Simulation summary

formula  system  functional  remark  result
interstitial H in amorphous In-Zn-O with an In/Zn atomic ratio of 1/2  156-atom sample no. 1  r2SCAN + transition-state theory  a learned potential made the glass; the activation energy is too high, to judge by measurements  Ea from an Arrhenius fit of the defect diffusivity over 100–400 °C, charge state +1 1.14 eV; log D0 (base 10, D0 in cm²/s) from the Arrhenius relation D = D0 exp(-Ea/kT), q = +1, 100 to 400 °C -1.2
interstitial H in amorphous InGaZnO4  168-atom sample no. 6  HSE06 + transition-state theory with r2SCAN prefactors  a learned potential made the glass; the activation energy is too high, to judge by measurements  Ea from an Arrhenius fit of the defect diffusivity over 100–400 °C, charge state +1 1.35 eV; log D0 (base 10, D0 in cm²/s) from the Arrhenius relation D = D0 exp(-Ea/kT), q = +1, 100 to 400 °C -1.6
missing oxygen atom in amorphous In-Ga-Zn oxide with In, Ga and Zn in the atomic ratio 1:2:1  171-atom sample no. 3  HISS + transition-state theory with r2SCAN prefactors  a learned potential made the glass; not checked against measurements; the highest saddle's energy is only estimated; corrected for the glass's own relaxation  Ea from an Arrhenius fit of the defect diffusivity over 100–400 °C, charge state +2 1.76 eV; log D0 (base 10, D0 in cm²/s) from the Arrhenius relation D = D0 exp(-Ea/kT), q = +2, 100 to 400 °C -1.5
an O vacancy in amorphous Ga-Zn oxide (Ga:Zn = 2:1)  168-atom sample no. 3  HSE06 + transition-state theory with r2SCAN prefactors  a learned potential made the glass; not checked against measurements  Ea from an Arrhenius fit of the defect diffusivity over 100–400 °C, charge state +2 1.84 eV; log D0 (base 10, D0 in cm²/s) from the Arrhenius relation D = D0 exp(-Ea/kT), q = +2, 100 to 400 °C -0.2
O vacancy in amorphous Ga–Zn–O with a cation ratio Ga:Zn of 5:1  174-atom sample no. 6  HSE06 + transition-state theory with r2SCAN prefactors  a learned potential made the glass; not checked against measurements  Ea from an Arrhenius fit of the defect diffusivity over 100–400 °C, charge state +2 1.94 eV; log D0 (base 10, D0 in cm²/s) from the Arrhenius relation D = D0 exp(-Ea/kT), q = +2, 100 to 400 °C 0.0
missing oxygen atom in amorphous In-Ga-Zn oxide with In, Ga and Zn in the atomic ratio 3:2:1  mean over samples  r2SCAN + transition-state theory  a learned potential made the glass; not checked against measurements  Ea from an Arrhenius fit of the defect diffusivity over 100–400 °C, charge state +2 1.20 eV
O vacancy in amorphous In–Zn–O with a cation ratio In:Zn of 1:1  162-atom sample no. 6  DD-PBE0 + transition-state theory with r2SCAN prefactors  a learned potential made the glass; not checked against measurements  Ea from an Arrhenius fit of the defect diffusivity over 100–400 °C, charge state +2 1.18 eV; log D0 (base 10, D0 in cm²/s) from the Arrhenius relation D = D0 exp(-Ea/kT), q = +2, 100 to 400 °C -2.6
missing oxygen atom in amorphous In-Ga-Zn oxide with In, Ga and Zn in the atomic ratio 1:3:2  168-atom sample no. 7  DD-PBE0 + transition-state theory with r2SCAN prefactors  a learned potential made the glass; not checked against measurements  Ea from an Arrhenius fit of the defect diffusivity over 100–400 °C, charge state +2 1.40 eV; log D0 (base 10, D0 in cm²/s) from the Arrhenius relation D = D0 exp(-Ea/kT), q = +2, 100 to 400 °C -1.1